{"compound": "MgTa₂Mn", "space_group": "P4/mmm", "system": "non-spin-polarized", "method": "r2SCAN", "heat of formation [eV/atom]": 0.11}
{"compound": "Sr2CuNiCoFeN4", "space_group": "P1", "method": "r2SCAN", "maximum on-site magnetic moment [μB]": 2.92, "saturation magnetisation μ_0M_s [T]": 0.00, "magnitude of the spin polarisation P at the Fermi energy [%]": 100, "energy of the lowest non-ferromagnetic order relative to the ferromagnetic state [meV per magnetic atom]": -163}
{"compound": "MgTaO₃", "space_group": "P-3c1", "method": "r2SCAN", "heat of formation [eV/atom]": -2.94}
{"compound": "pyroxene-type BiGaO₃", "method": "r2SCAN", "density ρ [g/cm^3]": 7.79, "E_compound − E_competing phases [meV atom⁻¹]": 16, "crystal binding energy relative to isolated atoms [eV/atom]": 4.41}
{"compound": "LiMnC", "space_group": "P4/nmm", "method": "r2SCAN", "maximum on-site magnetic moment [μB]": 2.47, "saturation magnetisation μ_0M_s [T]": 0.00, "magnitude of the spin polarisation P at the Fermi energy [%]": 0.00, "energy of the lowest non-ferromagnetic order relative to the ferromagnetic state [meV per magnetic atom]": -92}
{"compound": "Mn₄C₃N", "space_group": "P-43m", "method": "r2SCAN", "modulus of rigidity (G) [GPa]": 62, "E-modulus [GPa]": 163}
{"compound": "NiGe(BO₃)₂", "space_group": "R-3", "method": "r2SCAN+U", "density ρ [g/cm^3]": 4.82, "E_compound − E_competing phases [meV atom⁻¹]": -12}
{"compound": "PdSnGe", "space_group": "Cmce", "method": "r2SCAN", "mean atomic volume [Å3/atom]": 19.6}